Computed values

r2SCAN+SOC gives the (110) facet of MgHfZrPd [No. 99] (6.9 Å thick film) (remark: doubtful: it includes the strain energy of another functional's geometry) a surface energy σ of 1.7 J/m2. vdW-DF3-opt1 gives the (010) facet of Zr₂Ta₃Si₄ [No. 14] (6.8 Å thick film) (remark: doubtful: it includes the strain energy of another functional's geometry) a surface energy σ of 2.8 J/m2. PBEsol gives the (010) facet of Bi₄SeTe₅ [No. 12] (8.7 Å thick film) a surface energy σ of 0.3 J/m2. MACE-MPA-0 (machine-learned potential) predicts that the (0001) facet of Mn₂Ga₂Sn [No. 164] (14.9 Å thick film) has a surface energy σ of 1.2 J/m2. PET-OMat-S (machine-learned potential) predicts that the (101̄0) facet of tantalum arsenide [No. 194] (11.6 Å thick film) has a surface energy σ of 1.3 J/m2. MACE-MPA-0+D3(BJ) (machine-learned potential) gives the (010) facet of La₂WN₄ [No. 70] (5.3 Å thick film) a surface energy σ of 1.3 J/m2. HSE06 gives the (010) surface of Ba2AlSiP [P21/m] (17.3 Å film) a surface energy σ of 0.7 J/m2. LDA gives the (010) facet of rubidium superoxide [No. 15] (4.5 Å thick film) (remark: doubtful: it includes the strain energy of another functional's geometry) a surface energy σ of 0.4 J/m2. HSE06 predicts that the (110) facet of WCr₄ [No. 87] (13.7 Å thick film) (remark: doubtful: it includes the strain energy of another functional's geometry) has a surface energy σ of 3.8 J/m2. PBEsol predicts that the (101̄0) facet of CaSn₂Te₃ [No. 164] (7.7 Å thick film) has a surface energy σ of 0.5 J/m2. EAM (force field) predicts that the (001) facet of Ni₈Al [No. 139] (5.2 Å thick film) has a surface energy σ of 2.0 J/m2. HSE06 gives the (110) facet of CsSnS₃ [No. 2] (7.2 Å thick film) a surface energy σ of 0.1 J/m2. r2SCAN predicts that the (100) facet of La₃Ni₂Ge₂ [No. 71] (4.3 Å thick film) has a surface energy σ of 1.1 J/m2. HSE06 gives the (110) surface of AgInSn2 [P4/mmm] (11.7 Å film) (remark: doubtful: it includes the strain energy of another functional's geometry) a surface energy σ of 0.4 J/m2. LDA gives the (100) facet of Hf₄RuRh₃ [No. 139] (4.5 Å thick film) (remark: doubtful: it includes the strain energy of another functional's geometry) a surface energy σ of 2.1 J/m2. LDA predicts that the (101̄0) facet of CoAl₅ [No. 164] (9.7 Å thick film) (remark: doubtful: it includes the strain energy of another functional's geometry) has a surface energy σ of 1.3 J/m2. r2SCAN+SOC predicts that the (110) facet of HfPdCu [No. 123] (9.5 Å thick film) (remark: doubtful: it includes the strain energy of another functional's geometry) has a surface energy σ of 1.7 J/m2. PBEsol gives the (100) surface of CaCu2As2 [P4/nmm] (8.2 Å film) a surface energy σ of 0.9 J/m2. HSE06 gives the (010) facet of HfPdSb [No. 62] (4.4 Å thick film) (remark: doubtful: it includes the strain energy of another functional's geometry) a surface energy σ of 1.0 J/m2. HSE06 predicts that the (100) facet of Ta₈W [No. 139] (19.6 Å thick film) (remark: doubtful: it includes the strain energy of another functional's geometry) has a surface energy σ of 2.6 J/m2. HSE06 gives the (100) facet of Au₃In₄Sb₂ [No. 71] (9.3 Å thick film) (remark: doubtful: it includes the strain energy of another functional's geometry) a surface energy σ of 0.5 J/m2. r2SCAN+D4+SOC predicts that the (100) facet of bismuth trifluoride [No. 63] (9.5 Å thick film) (remark: doubtful: it includes the strain energy of another functional's geometry) has a surface energy σ of 0.6 J/m2. r2SCAN predicts that the (100) facet of perovskite CaNbO₃ (11.3 Å thick film) has a surface energy σ of 1.4 J/m2. rMS-RPBEl predicts that the (110) facet of Ti₂Fe [No. 139] (10.4 Å thick film) (remark: doubtful: it includes the strain energy of another functional's geometry) has a surface energy σ of 2.1 J/m2. PBEsol gives the (010) facet of InAl₂N₃ [No. 9] (9.7 Å thick film) a surface energy σ of 2.0 J/m2. HSE06 predicts that the (100) facet of D022 WNi₃ (3.5 Å thick film) (remark: doubtful: it includes the strain energy of another functional's geometry) has a surface energy σ of 2.8 J/m2. PET-OMat-S (machine-learned potential) gives the (110) surface of HfAuCuZn [F-43m] (8.9 Å film) a surface energy σ of 1.4 J/m2. SG4 predicts that the (11-20) surface of SrLaCu2Sb2 [P-3m1] (4.4 Å film) (remark: doubtful: it includes the strain energy of another functional's geometry) has a surface energy σ of 1.0 J/m2. AM05 predicts that the (110) surface of PdAu4Ag4 [I4/mmm] (12.2 Å film) (remark: doubtful: it includes the strain energy of another functional's geometry) has a surface energy σ of 1.3 J/m2. PBEsol gives the (100) facet of YMoN₃ [No. 40] (3.7 Å thick film) a surface energy σ of 1.1 J/m2. r2SCAN predicts that the (100) surface of In3GaAl2N6 [C2] (14.9 Å film) has a surface energy σ of 1.9 J/m2. r2SCAN predicts that the (112̄0) facet of lutetium scandate [No. 194] (3.5 Å thick film) has a surface energy σ of 1.2 J/m2.